{"formula": "trigonal Cr3AgYO8", "sg": "P3m1", "xc": "PBE+U", "magnetization M [μB per atom]": 0.46}
{"formula": "TlAgNiF4", "sg": "I4mm", "case": "on the lattice of TlNaNiF4", "xc": "DFT (PBEsol)", "magnetization M [μB per atom]": 0.29}
{"formula": "hexagonal TlInCo4", "sg": "P-6m2", "case": "at 4 GPa", "xc": "DFT (PBE)", "magnetization M [μB per atom]": 0.68}
{"formula": "cubic GdSc", "sg": "Pm-3m", "xc": "DFT (PBEsol)", "remark": "not the ground state", "magnetization M [μB per atom]": 3.58}
{"formula": "rhombohedral MnMg4O5", "sg": "R-3m", "case": "+1.6% uniaxial strain along [0001], other dimensions held", "xc": "PBEsol+U", "magnetization M [μB per atom]": 0.50}
{"formula": "rhombohedral MnSiCl6", "sg": "R3", "xc": "rev-vdW-DF2", "magnetization M [μB per atom]": 0.62}
{"formula": "La2MnAlO6", "sg": "P4/mmm", "xc": "DFT (r2SCAN)", "remark": "doubtful", "magnetization M [μB per atom]": 0.40}
{"formula": "hcp Ni", "sg": "P6_3/mmc", "xc": "DFT (PBEsol)", "magnetization M [μB per atom]": 0.58, "expt.": "Ni (fcc, Fm-3m): saturation moment per atom 0.6 μB"}
{"formula": "Sr2RuTiO6", "sg": "P4/mmm", "case": "+1.6% biaxial strain in the (001) plane", "xc": "DFT (LDA)", "remark": "doubtful", "magnetization M [μB per atom]": 0.00}
{"formula": "trigonal MoCrC", "sg": "P3m1", "case": "on the lattice of HfMoC", "xc": "DFT (PBEsol)", "magnetization M [μB per atom]": 0.39}
{"formula": "trigonal CuCo2", "sg": "P-3m1", "xc": "DFT (PBE)", "magnetization M [μB per atom]": 1.08}
{"formula": "monoclinic ordered MnGeSe1.5Te0.5", "sg": "Pm", "case": "-1.6% uniaxial strain along [100]", "xc": "DFT (LDA)", "magnetization M [μB per atom]": 1.18}
{"formula": "tetragonal CrTaC2", "sg": "P4/mmm", "case": "on the lattice of TaMoC2", "xc": "WC", "magnetization M [μB per atom]": 0.57}
{"formula": "trigonal Co5Ni4Mn", "sg": "P3m1", "case": "-1.5% uniaxial strain along [1-100]", "xc": "DFT (PBEsol)", "magnetization M [μB per atom]": 0.90}
{"formula": "Ba2FeNbO6", "sg": "P4/mmm", "case": "+1.2% uniaxial strain along [001]", "xc": "DFT (r2SCAN)", "remark": "not the ground state", "magnetization M [μB per atom]": 0.47}
{"formula": "trigonal NiPtFe2", "sg": "P3m1", "xc": "DFT (PBE)", "magnetization M [μB per atom]": 1.61}
{"formula": "Fe8Co3Si5", "sg": "Pm-3m", "xc": "DFT (PBE)", "magnetization M [μB per atom]": 0.78}
{"formula": "rutile VO2", "case": "+2.4% uniaxial strain along [001]", "xc": "DFT (r2SCAN)", "magnetization M [μB per atom]": 0.33}
{"formula": "trigonal InVCSn", "sg": "P3m1", "case": "at 2 GPa", "xc": "DFT (PBE)", "magnetization M [μB per atom]": 0.09}
{"formula": "tetragonal VCuRb4F8", "sg": "P4/mmm", "xc": "PBE+U", "magnetization M [μB per atom]": 0.26}
{"formula": "cubic Co3W", "sg": "Pm-3m", "xc": "r2SCAN+rVV10", "magnetization M [μB per atom]": 0.25}
{"formula": "spinel Cr2NiO4", "sg": "Fd-3m", "case": "-2.25% uniaxial strain along [001], other dimensions held", "xc": "BLYP", "magnetization M [μB per atom]": 0.57, "expt.": "unstrained Cr2NiO4 (spinel, Fd-3m): saturation moment per atom 0.0471 μB (4 K)"}
{"formula": "tetragonal MnCaSi", "sg": "P4/nmm", "xc": "DFT (PBE)", "magnetization M [μB per atom]": 0.65}
{"formula": "trigonal Zn4CuMgO6", "sg": "P3m1", "case": "at 8 GPa", "xc": "PBE+D3(BJ)", "remark": "doubtful: the run may have ended in a false, metastable or unconverged electronic or spin state", "magnetization M [μB per atom]": 0.00}